ordered MoSe<sub>1.5</sub>Te<sub>0.5</sub> in P3m1, P3m1 order with 24% unlike pairs
functional: PET-OMat-S+D3(BJ) (machine-learned potential)
energy relative to the P3m1 ordering with 6% unlike pairs: 0.301 meV atom⁻¹